Calculated properties

With r²SCAN+rVV10, we obtain for the reaction Si-H* + PH2(tBu) → Si-PH2* + isobutane (PH2(tBu) = (tert-butyl)phosphine) on H/Si(110) (1 H on each first-layer Si) (1.25 nm² supercell) (remark: not checked against measurements) an E(separated products) − E(separated reactants) of -0.66 eV.

Calculations on the reaction Hf(N(CH3)2)2N* + H* → Hf(N(CH3)2)N* + HN(CH3)2* on Hf/N-terminated HfN(100) with RPBE//rev-vdW-DF2 (remark: this method puts whole depositions too far uphill; the program warned about an electronic state) yield a reaction energy with each species adsorbed separately of 1.40 eV.

Calculations on the reaction PH3(g) → PH2* + H* (dissociative adsorption) at the two atoms of one dimer (bare Si and bare Si) on clean Si(001)-2×1, with one Ge atom in the nearest like top site that isn't bonded to the site (2.36 nm² cell) with rev-vdW-DF2//r²SCAN+rVV10 (remark: not checked against measurements) yield an energy of the product relative to the separated reactants of -2.12 eV.

Calculations on the reaction Ru(tmm)(CO)3 → Ru(tmm)(CO)2* + CO (Ru(tmm)(CO)3 = tricarbonyl(trimethylenemethane)ruthenium) at a full inhibitor layer of (dimethylamino)trimethylsilane (bound by SiMe3(NMe2) + H* → SiC3H9* + C2H7N; 2.5 per nm²) on amorphous HfO2 with 6.7 OH per 100 Å² of surface (1.19 nm² supercell) with ωB97M-V//r²SCAN+rVV10 (remark: not checked against measurements; one patch of a glass that a learned potential made; the separated products may be too high) yield an E(separated products) − E(separated reactants) of 1.30 eV.

With RPBE//rev-vdW-DF2, we obtain for SiHCl(a) → SiCl(a) + H(a) on NiSi(111)-Ni/Si (remark: not checked against measurements) a reaction energy with each species adsorbed separately of -0.76 eV.

Calculations on the etch step *AlBr + *Br → AlBr2(g) (the Al is an adatom, and takes Br from the terrace) on RuAl(110), terrace coverage 4.0 Br/nm² (1.00 nm² surface cell) with r²SCAN+rVV10 (remark: not checked against measurements; other bonds change too; r2SCAN+rVV10's magnetism here may be an artefact) yield a ΔE_rxn before desorption of the products of 0.11 eV.

Calculations on the reaction IrO(CH2CHCHCH2)* → Ir(CH2CHCHCH2)* + O* on Ir(211) with RPBE//rev-vdW-DF2 (remark: this method puts whole depositions too far uphill) yield a reaction energy with each species adsorbed separately of -0.74 eV.

With r²SCAN+rVV10//rev-vdW-DF2, we obtain for the reaction SiHI2* → SiHI* + I* on Si-terminated NbSi2(10-12) (remark: not checked against measurements) a reaction energy with each species adsorbed separately of -0.95 eV.

Calculations on the reaction cyclo[C(CCH)CHCHCHCHCH]* → cyclo[C(CCH)CCHCHCHCH]* + H* on Mo(110) precovered with 10.7 O per nm² (1.12 nm² cell) with optB88-vdW//rev-vdW-DF2 (remark: not checked against measurements; the layer rearranges into a higher form than its reference, and a lower one may exist; the layer rearranges into a lower form than its reference; the layer has a lower arrangement that the search missed) yield a reaction energy with each species adsorbed separately of 0.42 eV.

With ωB97M-V//r²SCAN+rVV10, we obtain for the reaction N-H* + Zr(NMe2)4 → N-Zr(NMe2)3* + HNMe2 (Zr(NMe2)4 = tetrakis(dimethylamido)zirconium) on amorphous Si3N4 with 4.3 NH2 and 4.3 NH per 100 Å² of surface (1.16 nm² supercell) (remark: not checked against measurements; includes a surface proton's move; its edge-sharing tetrahedra may be unusually reactive; one patch of a glass that a learned potential made; the slab has a lower form) an energy change of reaction from isolated reactants to adsorbed products of -1.17 eV, an E(separated products) − E(separated reactants) of -0.46 eV, a net reaction energy with reactants and products at infinite separation and the surface annealed of -1.25 eV and a reaction energy for desorption of the gaseous product of 0.71 eV.

Calculations on the reaction Si-H + H2 → Si-H + H2 of one molecule with one Si-H bond in amorphous H12Si108 (a-Si:H, 10 at.% H) (lowest value found among bonds of this type) with r²SCAN+rVV10 (remark: this method missed its lab check on reaction energies; a learned potential made the glass; some cells of the glass have a lower form; an exchange, so it measures only a rearrangement of the glass) yield an overall reaction energy from the separated molecule and glass to the reacted glass and gaseous by-product (negative if exothermic) of 0.00 eV.

With rev-vdW-DF2, we obtain for the reaction W((CH3)3CN)2(N(CH3)2)2* + O* → W(CH3C(CH2)(CH3)N)((CH3)3CN)(N(CH3)2)2* + OH* on W(110) (remark: this method puts whole depositions too far uphill) a reaction energy with each species adsorbed separately of 0.61 eV.

Calculations on acac* + NH3* → Hacac* + NH2* on Ru(10-15) (Hacac: acetylacetone (enol), acac: acetylacetonate) with RPBE//rev-vdW-DF2 (remark: not checked against measurements) yield a reaction energy with each species adsorbed separately of 0.14 eV.

With rev-vdW-DF2//r²SCAN+rVV10, we obtain for the reaction O-[C6H11]* + HfCl4 → O-HfCl3* + [C6H11]Cl at a full inhibitor layer of 3-hexyne (bound by hexyne + H* → C6H11*; 2.7 per nm²) on amorphous MoO3 slab with a surface OH density of 4.1 per nm², modeling the native oxide on molybdenum (1.46 nm² supercell) (remark: not checked against measurements; one patch of a glass that a learned potential made; other bonds change too) an energy change of reaction from isolated reactants to adsorbed products of -0.41 eV and an E(separated products) − E(separated reactants) of -0.20 eV.

With r²SCAN+rVV10, we obtain for the reaction O-H* + hexyne → O-(hexyne·H)* (hexyne = 3-hexyne) on wz-CoO(0001) with 5.7 bridging OH nm⁻², as a model of the native oxide on cobalt (1.40 nm² supercell) (remark: not checked against measurements) a ΔE_rxn (separated reactants → adsorbed products, surface annealed) of -1.93 eV.

Calculations on SiF3N(CH3)2* → SiF2N(CH3)2* + F* on the Si-terminated C54-TiSi2(111) surface with RPBE//rev-vdW-DF2 (remark: not checked against measurements) yield a reaction energy with each species adsorbed separately of -0.19 eV.

Calculations on the reaction Al(Me-amd)(CH3)2* → Al(Me-amd)(CH3)* + CH3* on Ni(111) (Me-amd: N,N'-dimethylacetamidinate) with optB88-vdW//rev-vdW-DF2 (remark: this method puts whole depositions too far uphill) yield a reaction energy with each species adsorbed separately of -0.32 eV.

With optB88-vdW//r²SCAN+rVV10, we obtain for the reaction O-H* + Hf(NMe2)4 → O-Hf(NMe2)3* + HNMe2 (Hf(NMe2)4 = tetrakis(dimethylamido)hafnium) at a full inhibitor layer of methanesulfonic acid (bound by MeSO3H + OH* → CH3SO3* + H2O; 3.4 per nm²) on amorphous SiO2 with 4.1 OH per nm² (1.45 nm² cell) (remark: not checked against measurements; one patch of a glass that a learned potential made; the slab has a lower form) an E(separated products) − E(separated reactants) of -0.61 eV.

Calculations on the reaction [C5H7O2]* + Ru(tmm)(CO)3 → [C5H7O2]Ru(tmm)(CO)2* + CO (Ru(tmm)(CO)3 = tricarbonyl(trimethylenemethane)ruthenium) at a full inhibitor layer of acetylacetone (enol) (bound by Hacac → C5H7O2* + ½ H2; 2.7 per nm²), less one molecule per cell, on bare cobalt(0001) (1.47 nm² supercell) with r²SCAN+rVV10 (remark: not checked against measurements; other bonds change too) yield an energy change of reaction from isolated reactants to adsorbed products of -1.02 eV and an E(separated products) − E(separated reactants) of -0.27 eV.

With r²SCAN+rVV10//rev-vdW-DF2, we obtain for the reaction SiH3F* → SiH2F* + H* on Si-terminated TaSi2(10-12) (remark: not checked against measurements) a reaction energy with each species adsorbed separately of -0.31 eV.

With r²SCAN+rVV10//rev-vdW-DF2, we obtain for the splitting of adsorbed SiBr2Cl2 into adsorbed SiBr2Cl and one chlorine adatom on the silicon-terminated (210) face of TiSi (axis lengths b < c < a) (remark: not checked against measurements) a reaction energy with each species adsorbed separately of -1.73 eV.

With rev-vdW-DF2, we obtain for the reaction Al(Me-amd)* → Al* + Me-amd* on Al-terminated θ-CuAl2(001) precovered with 10.9 Al per nm² (1.46 nm² cell, Me-amd: N,N'-dimethylacetamidinate) (remark: this method puts whole depositions too far uphill; the surface itself rearranges; an adsorbed state may be short-lived) a reaction energy with each species adsorbed separately of -0.15 eV.

With rev-vdW-DF2, we obtain for the reaction Al(MeCp)(CH3)2* → Al(CH3)2* + (MeCp)* on Al/Sc-terminated Al3Sc(111) (remark: this method puts whole depositions too far uphill) a reaction energy with each species adsorbed separately of -0.93 eV.

With rev-vdW-DF2, we obtain for CH3N(CH2)NH2* dissociation to CH3NCH2* + NH2* on β-Mo2N(001) (Mo/N termination) (remark: not checked against measurements) a reaction energy with each species adsorbed separately of -1.97 eV.